Q: What does r²SCAN on r²SCAN+rVV10 geometries give for a Cl atom (bonded to Si; one of 4 alike) of intact adsorbed Si2Cl6 on bare Al(111) (coverage 0.91 per nm²) (remark: partly dissociated, with a bond stretched by over 18%; at best metastable, as a reacted form is lower)?
A: The Bader charge of Cl (ground state) is -0.73 e and the range of the initial-state Cl 2p3/2 shifts over the like atoms (highest less lowest) is 0.30 eV.

Q: What does r2SCAN give for C on O's site near the interface of amorphous HfO2 on amorphous InGaZnO4 (3.7 Å into the amorphous InGaZnO4 from interface 2) (remark: one site in one model; a metastable level in HSE06; the glass itself may hold the carrier; includes a wider rearrangement of the stack; an unsure charge correction; the same calculation in HSE06 missed its lab check)?
A: The transition level above valence band of amorphous InGaZnO4 (+5/+4) is 0.31 eV.

Task: estimate the r²SCAN+rVV10 result for the band of the in-plane vibration of H bonded to three Rh (the higher in wavenumber of 2 such; 2 modes per cell) at the reacting site after the step H2 → H* + H* (H2 dissociates at a bond to H) on adsorbate-free Rh(111) (cell covering 1.0 square nanometres) (remark: such values missed their lab check in r2SCAN+rVV10; the product may have lower forms).
Answer: harmonic wavenumber (intensity-weighted mean) 825 cm-1 and harmonic wavenumber with D in place of H 583 cm-1

Task: estimate the transition-state theory on RPBE with r²SCAN+rVV10's prefactor result for C/Re(0001) (single adatom) (remark: the same calculation in r2SCAN+rVV10 missed its lab check on barriers).
Answer: rate per path of hopping in the easiest direction (25 °C) 430000 s⁻¹, rate per path of hopping in the easiest direction (100 °C) 1.3e+07 s⁻¹, rate per path of hopping in the easiest direction (250 °C) 6.3e+08 s⁻¹ and rate per path of hopping in the easiest direction (400 °C) 5.4e+09 s⁻¹

Q: What does rev-vdW-DF2 give for Ru(Me-amd) adsorbed on Ru(10-15) precovered with 13.3 O per nm² (1.35 nm² cell, Me-amd: N,N'-dimethylacetamidinate) (remark: this method missed its lab check on clean surfaces; the layer rearranges into a higher form than its reference, and a lower one may exist; the search may have missed a lower arrangement of the layer; it binds differently on the clean surface)?
A: The change in adsorption energy from the clean surface (positive if weaker) is 1.76 eV.

Q: What does r2SCAN give for a nearest-neighbor Y_Hf–Si_Hf pair in hafnon (HfSiO₄) (defect charge of -1)?
A: The Bader charge of Si (one atom 4.4 Å from the defect's centre) is 3.19 e.

Q: What does rev-vdW-DF2 give for (CH₃)₃CNH(ads) on Al₃Ta(110) with Al termination and a precoverage of 17.2 Al/nm² (1.4 nm² of surface per periodic cell)?
A: The net Bader charge on the adsorbate is -0.94 e, the work function change on adsorption is -0.55 eV and the highest harmonic wavenumber of the adsorbate is 3187 cm-1.

Q: What does HSE06 give for interstitial O near the interface of amorphous Al2O3 on amorphous In3GaZn2O8 (2.9 Å into the amorphous Al2O3 from interface 2, bonded to 2 Al + 1 In at charge +2, bonded to 2 Al + 1 Zn at charge -2) (remark: one site in one model; the defect moves or rebonds away from this site; its depth differs with its charge; this method missed its lab check)?
A: The effective correlation energy U (charge 0) is 1.13 eV.

Q: What does ωB97M-V/C-PCM//B3LYP-D4 give for HF₂⁻-induced Ge–Ge cleavage of GeH₂(GeH₃)-GeH₃ in water (cluster model for Ge) (6 extra explicit H2O, [etchant] = 1 M, direct route, no adduct) (remark: this method missed its lab check; the change with temperature is unreliable; rough, as its top isn't a saddle; ωB97M-V's barriers for Ge and SiGe are far above those from measured etch rates)?
A: The log10 of the Eyring rate per bond in s⁻¹ (80 °C, 1 mol/L of etchant) is -13.4.

Task: estimate the PBE0-D3(BJ) on r²SCAN+rVV10 geometries result for the reaction Ge-Se + H2S → Ge-SH + H-Se of one molecule with one Ge-Se bond in GeSe₂ glass (a single typical 2.36 Å bond between the attacked Ge (bound to 4 Se) and the leaving Se (bound to 2 Ge, bond angle 102°)) (remark: barely checked against measurements; a learned potential made the glass; probably about 0.2 eV too low, to judge by coupled cluster on molecules).
Answer: transition-state energy (relative to the free gas and the empty glass) 0.90 eV and activation barrier (from the molecule's lowest state beside the bond) 0.68 eV

Q: What does HSE06 (partly with r²SCAN force constants) + T-matrix and Boltzmann transport give for a Si_O center in bixbyite In₂O₃ (q = +4, Si relaxed into a vacancy–Si_i-like complex, phonon–electron scattering omitted, n_def = 1 × 10^20 cm^-3) (remark: the same calculation in r2SCAN missed its lab check on dopants that give free carriers; the defect's scattering is probably a little low)?
A: The reduction of the lattice thermal conductivity at 300 K is 50 % and the added thermal resistivity at 300 K is 77 m K/kW.

Task: estimate the r2SCAN result for an O atom (bonded to 4 Zn; 3.79 Å from the defect) at interstitial H (charge -1; as a hydroxyl; nearest metals Zn at 2.5 Å, Zn at 2.6 Å, Zn at 2.6 Å, In at 2.7 Å and In at 2.7 Å) in amorphous ternary oxide containing indium and zinc in a mole ratio of 1 to 2 (remark: not checked against measurements; a learned potential made the glass; it may ionize in a larger cell; metals trap two of the electrons, and in HSE06 such forms are almost never as stable as charge +1; includes a lasting rearrangement of the glass; without the cell's charged background, about 0.2 eV higher per unit of positive charge; with the core hole its sign may differ).
Answer: initial-state O 1s binding-energy shift (relative to its element's mean in the defect-free film) 0.25 eV and initial-state O 1s binding-energy shift (relative to the same atom without the defect) 0.09 eV

Task: estimate the ωB97M-V/SMD//B3LYP-D4 result for the attack of HF(aq) that breaks the Si–N bond of Si(NH₂)₂(OH)-NHSiH₃ (a cluster representing silicon nitride) (6 added explicit waters, c(etchant) = 1 mol/L, along the associative path) (remark: this method missed its lab check; probably overstates the barrier, as another protonated group would leave first; ωB97M-V's Si-N barriers are far below those from measured etch rates).
Answer: gas-phase electronic part of the Gibbs energy barrier at 25 °C 40.2 kJ/mol, continuum solvation part of the Gibbs energy barrier at 25 °C 6.2 kJ/mol, zero-point part of the Gibbs energy barrier at 25 °C -7.2 kJ/mol, thermal enthalpy part of the Gibbs energy barrier at 25 °C 1.0 kJ/mol and entropic (-TΔS) part of the Gibbs energy barrier at 25 °C -4.3 kJ/mol

Q: What does TASK give for a V_O–N complex near the interface of Al₂O₃ with As-terminated In₀.₅Ga₀.₅As(001) (1.0 Å inside the amorphous Al₂O₃ layer from interface 1, the top As-terminated (001) In₀.₅Ga₀.₅As face) (remark: one site in one model; shallow levels aren't counted)?
A: The stable charge across the gap of In0.5Ga0.5As is -1 e.

Q: What does HSE06-D3(BJ)//r²SCAN+rVV10 give for the reaction O-H* + Co(acac)2 → O-Co(acac)* + Hacac (first ligand exchange) on hydroxylated (101) surface of α-cristobalite SiO₂, 4.9 OH nm⁻², all single silanols (cell cross-section 1.63 nm² parallel to the surface) (remark: not checked against measurements)?
A: The desorption energy of the gaseous product is 1.10 eV.

Task: estimate the r2SCAN result for a nearest-neighbor V_Ga–Si_Ga pair in cubic GaP (charge -2, Cs symmetry, atom: the defect's Si, with 4 P as neighbours).
Answer: on-site force constant (stiffest axis, with all other atoms held) 15.5 eV/Å², on-site force constant (middle axis, with all other atoms held) 12.7 eV/Å² and on-site force constant (softest axis, with all other atoms held) 12.6 eV/Å²